Q: What does r2SCAN meta-GGA give for an O vacancy with added N near the interface of amorphous Al2O3 on bixbyite In2O3(001) (7.3 Å into the bixbyite In2O3 from interface 1) (remark: one site in one model; a metastable level in HSE06; the same calculation in HSE06 missed its lab check)?
A: The ε(+2/+1) relative to the valence band maximum of bixbyite In2O3 is 0.93 eV and the ε(+1/0) relative to the valence band maximum of bixbyite In2O3 is 0.52 eV.